Simulation summary

At the r²SCAN+rVV10 level, a substrate-free film of 6 cation layers cut parallel to (001) from crystalline SnO₂ of the α-PbO₂ structure type (Pbcn) (clean slab, indexed to a 4.7 × 5.7 × 5.2 Å bulk cell) (remark: not checked against measurements) shows a cation interlayer distance d_1,2, counted from the surface and averaged over the two sides of the slab of 2.607 Å, a cation interlayer distance d_2,3, counted from the surface and averaged over the two sides of the slab of 2.630 Å and a cation interlayer distance d_3,4, counted from the surface and averaged over the two sides of the slab of 2.613 Å.
At the LAK on r²SCAN geometries level, an O atom (bonded to 2 Ga and 1 Zn; 3.98 Å from the defect) at interstitial H (charge +1; as a hydroxyl; nearest metals In at 2.4 Å, In at 2.5 Å, In at 2.6 Å, Ga at 3.1 Å and In at 3.1 Å) in amorphous In-Ga-Zn oxide (In:Ga:Zn = 3:1:1) (remark: such values missed their lab check; a learned potential made the glass) shows a ¹⁷O quadrupole coupling constant (C_Q) of 4.52 MHz.
At the r²SCAN with half a core hole level, an O atom (neighbours Ga at 1.95 Å (which has 4 O), Zn at 2.04 Å (4 O), Zn at 2.07 Å (5 O), In at 2.10 Å (5 O)) in amorphous InGaZnO4 (defect-free, quenched sample 1, 1 eV broadening, energy scale calibrated to ZnO's measured peak) (remark: not checked against measurements; a learned potential made the glass) shows an O K-edge XANES peak height (absolute cross section, peak 1 of 2) of 1.01 Mb and an O K-edge XAS intensity at the top of peak 2 of 2 (as a cross section) of 1.23 Mb.
According to HSE06//r²SCAN+rVV10, monolayer MoS2, after replacing 2.9 S per nm² by O (1.40 nm² cell) has a vacuum-referenced valence-band maximum (VBM) of the slab of -6.38 eV and a conduction band edge position of the slab vs. vacuum of -4.71 eV.
According to RPBE//rev-vdW-DF2, the reaction Zn(C2H5)* + RhCl(CO)2* → Zn(C2H5)Cl* + Rh(CO)2* on Rh(111) (remark: no saddle was found on the path; a reactant or product has no intact minimum) has an energy of the highest point on the proposed path relative to the reactants adsorbed separately of 0.34 eV.
According to r²SCAN+rVV10, atomic O adsorbed on amorphous HfO2 with 6.7 F per nm² (adsorbate density 0.84 nm^-2) (remark: one small patch, and a learned potential made the glass; the surface is metastable, as it has a lower form; a bond of the surface opens) has an E_def(surface) of 1.64 eV, an E_int between the deformed adsorbate and surface of -4.11 eV, an E_ads,nl (nonlocal dispersion part of the adsorption energy) of -0.10 eV, a ΔZPE of adsorption of 0.09 eV and a highest harmonic vibrational frequency of the adsorbate of 927 1/cm.
According to r²SCAN+rVV10, Zr(NEtMe)4 adsorbed on bare α-Al2O3(0001) (0.73 intact molecules per nm²) has an E_def(surface) of 1.55 eV, an adsorbate contribution to the deformation energy of 3.95 eV, an E_int between the deformed adsorbate and surface of -11.78 eV and an E_ads,nl (nonlocal dispersion part of the adsorption energy) of -1.25 eV.
At the r2SCAN level, cleavage fracture on (111) planes in cubic C (#227) (interlayer spacing 1.54 Å at the cleavage plane) (remark: on a k-mesh that may miss the band edges) shows a calculated band-gap energy at an unrelaxed cleavage opening of 0.15 Å of 4.27 eV, a calculated band-gap energy at an unrelaxed cleavage opening of 0.3 Å of 4.07 eV, a calculated band-gap energy at an unrelaxed cleavage opening of 0.45 Å of 3.57 eV, a calculated band-gap energy at an unrelaxed cleavage opening of 0.6 Å of 2.90 eV, a calculated band-gap energy at an unrelaxed cleavage opening of 0.8 Å of 2.14 eV and a calculated band-gap energy at an unrelaxed cleavage opening of 1.05 Å of 1.89 eV.
At the transition-state theory on r²SCAN+rVV10 level, bis(tert-butylimido)bis(dimethylamido)molybdenum adsorbed on a full inhibitor layer of acetic acid (bound by AcOH + OH* → C2H3O2* + H2O; 3.4 per nm²), less one molecule per cell, on a-SiO₂ (4.1 OH/nm²) (in-plane cell area 1.45 nm²) (remark: not checked against measurements; one patch of a glass that a learned potential made; the slab has a lower form; with estimated vibrations) shows an activation energy of non-dissociative desorption at 250 °C (Arrhenius) of 0.84 eV, a log10 of the attempt frequency for molecular desorption in s⁻¹ at 250 °C of 19.7, a log10(k_des/s⁻¹) for molecular desorption at 150 °C of 9.7, a log10(k_des/s⁻¹) for molecular desorption at 250 °C of 11.6 and a log10(k_des/s⁻¹) for molecular desorption at 350 °C of 12.9.
At the HSE06 level, V_O near the a-Al₂O₃/a-InGaZn₄O₇ interface (0.1 Å into the amorphous Al2O3 from interface 1, total charge +2, reaction: H in the O vacancy + H on a nearby anion → the vacancy + H2) (remark: one path at one site in one model; an end point may not be fully relaxed; more than one step, with one saddle converged; not checked against measurements) shows a reverse barrier of 0.19 eV.
At the HSE06 level, a B substitutional neighboring the Si self-interstitial (B_Si–Siᵢ) in diamond cubic Si (#227) (lowest formation energy configuration for each q) shows a lowest principal value of the elastic dipole tensor for q = +1, EF = E_VBM (positive = expansive) of -3.8 eV, a second-largest principal value of the elastic dipole tensor Pij at q = +1 with the Fermi level at the valence band edge (positive sign for expansion) of -1.1 eV and a P_max(q = +1, EF = E_VBM), largest eigenvalue of the elastic dipole tensor (positive = expansion) of -1.1 eV.
At the r²SCAN + defect scattering theory level, interstitial Cl in PdAl (P213) (remark: not checked against measurements; a host atom left its site as it relaxed) shows a Δρ0/c in the dilute limit of 61.5 μΩ cm per at.%.
According to r²SCAN on r²SCAN+rVV10 geometries, a C atom (bonded to 3 H and N; C-N 1.46 Å) of intact adsorbed SiMe3(NMe2) on Ir(111), with a quarter layer of O in fcc hollows (2×2) (coverage 0.98 per nm²) (remark: at best metastable, as a reacted form is lower) has an atoms-in-molecules (AIM) charge on C in the ground state of 0.37 e, a Q_Bader of C (final state, incl. core-hole charge) of -0.75 e and an increase in the adsorbate's Bader electron population with the core hole (an overestimate of the charge transfer) of 0.43.
At the HSE06 level, F adatom on a freestanding 1T-phase HfS₂ monolayer (remark: a carrier spreads over the cell; such sites, shapes and spins missed their lab check) shows a μ_spin, net, at charge 0 of 1 μ_B, a nearest-neighbour F–Hf distance in charge state 0 of 1.91 Å, a F height above the top atomic layer in charge state 0 of 1.26 Å and a Bader charge on F (q = 0) of -0.70 e.
According to LDA, B-substituted wurtzite Al₀.₇₅Sc₀.₂₅N (4.17% cation-site substitution) (no applied stress, one SQS realization with cell contents Al₃₄Sc₁₂B₂N₄₈) (remark: the same calculation in r2SCAN+rVV10 missed its lab check) has a piezoelectric coupling coefficient kt^2 of 19.1 %.
According to LAK + Boltzmann transport with a constant mean free path, hexagonal PdNiSi (#189) (r2SCAN-relaxed structure) (remark: not checked against measurements) has an orbital contribution to the transverse MR ratio (3-axis avg., B·λ = 100 T·nm) of 1.3 %, an orbital contribution to the transverse MR ratio (3-axis avg., B·λ = 1000 T·nm) of 47 %, a longitudinal orbital MR ratio [ρ(B) − ρ(0)]/ρ(0) at Bℓ = 100 T nm, three-axis mean of 0.41 % and a longitudinal orbital MR ratio [ρ(B) − ρ(0)]/ρ(0) at Bℓ = 1000 T nm, three-axis mean of 11 %.